Simulation summary

Mg2CuInS4 [I-42m] / r2SCAN+D3(BJ)-ATM / formation energy from the elements: -1.19 eV/atom
Sn3TeSe8 [R-3m] / rVV10 / formation energy from the elements: -0.21 eV/atom
Sn2CuIn [P4/mmm] / HSE06 hybrid DFT / formation energy from the elements: 0.22 eV/atom
ordered Mg0.6Hg0.4O [I4/mmm] / DFT-LDA (remark: doubtful: it includes the strain energy of another functional's geometry) / formation energy from the elements: -2.15 eV/atom
MnFe2Co3Si6 [C2/m] / r2SCAN meta-GGA (remark: doubtful) / formation energy from the elements: -0.31 eV/atom
ordered Ga0.5Al1.5NSb [Cmm2] / RPA@r2SCAN / formation energy from the elements: -0.38 eV/atom
ordered Mg0.75Cd0.25Te [P-43m] / GGA-PBEsol / formation energy from the elements: -0.71 eV/atom
Mg3In2O6 [R3m] / WC (remark: doubtful: it includes the strain energy of another functional's geometry) / formation energy from the elements: -2.15 eV/atom
Pt10PbGe [P-1] / GAM (remark: doubtful: it includes the strain energy of another functional's geometry) / formation energy from the elements: -0.09 eV/atom
FeB [Cmcm] / HSE06 hybrid DFT (remark: doubtful) / formation energy from the elements: -0.14 eV/atom; vs measured: FeB (Pnma): formation enthalpy -71.1 kJ/mol (298 K)
strontium thiogallate [I422] / DFT-LDA / formation energy from the elements: -1.26 eV/atom
Ti5HfN6 [P-3m1] / SevenNet-l3i5 (machine-learned potential) / formation energy from the elements: -1.77 eV/atom
Ag2Pd2Ni [P2/m] / SevenNet-0 (machine-learned potential) / formation energy from the elements: 0.03 eV/atom
double perovskite Ba2ErSbO6 / MACE-MPA-0 (machine-learned potential) / formation energy from the elements: -2.85 eV/atom
FrAu2CuSe2 [C2/m] / GGA-PBEsol / formation energy from the elements: -0.38 eV/atom
Ga6P5Sb [P3m1] / PET-OMat-S (machine-learned potential) / formation energy from the elements: -0.33 eV/atom
CdPtF6 [R-3] / HSE06 hybrid DFT / formation energy from the elements: -1.83 eV/atom
PdNiSi2 [Pmm2] / r2SCAN meta-GGA / formation energy from the elements: -0.39 eV/atom
B6NP5 [P3m1] / optB88-vdW (remark: doubtful: it includes the strain energy of another functional's geometry) / formation energy from the elements: -0.40 eV/atom
LaLuIr4B4N2 [Cmmm] / r2SCAN meta-GGA / formation energy from the elements: -0.99 eV/atom
cubic antiperovskite Sr3SiO [Pm-3m] / r2SCAN meta-GGA / formation energy from the elements: -1.48 eV/atom
NbS2F2 [P-1] / HSE06+D3(BJ) / formation energy from the elements: -1.99 eV/atom
Cu3NbS3Se [R3m] / r2SCAN meta-GGA / formation energy from the elements: -0.71 eV/atom
Sc2HfTaO [P4/mmm] / LAK (remark: doubtful: it includes the strain energy of another functional's geometry) / formation energy from the elements: -1.10 eV/atom